Simulation summary

Crystal, Case, Functional, Remark, Result
"Si(111), with one F on each top Si atom", "etch step (*Si)3SiF + HF(g) → (*Si)2SiF2 + *SiH (HF breaking the Si-Si back bond), 1.15 nm² cell", ωB97M-V//r2SCAN+rVV10 with a CCSD(T) cluster correction, r2SCAN+rVV10 missed its lab check on barriers, activation barrier (from the adsorbed state) 1.91 eV; transition-state energy (relative to the separated reactants) 1.80 eV; reverse barrier 2.26 eV; overall barrier (largest rise from any state to a later one) 1.91 eV
"aqueous Ge-O scission with H2O2 as the etching species (no O-O cleavage, GeCl2(OH)-OGeH3 cluster for GeO2)", "with 3 extra explicit water molecules and 1 M etchant, via an associative route", r2SCAN-D4/SMD//B3LYP-D4, this method missed its lab check, "Gibbs energy barrier at 25 °C (largest rise from the reactants or any minimum reached first) 48.7 kJ/mol; log10 of the Eyring rate per bond in s⁻¹ (25 °C, 1 mol/L of etchant) 4.3"